Calculations on aniline adsorbed on aminated monoclinic HfO2(001), with 3.8 bridging NH2 and 3.8 bridging OH per nm² (non-dissociative adsorption, θ = 0.95 nm⁻²) with r2SCAN+rVV10 (remark: the surface is metastable, as it has a lower form) yield a shortest bond from adsorbate N to surface Hf of 2.56 Å, a shortest hydrogen bond (N-H···O, from the adsorbate's H to the acceptor) of 2.04 Å, a largest change in C-N bond length on adsorption of 0.029 Å and a largest change in N-H bond length on adsorption of 0.016 Å.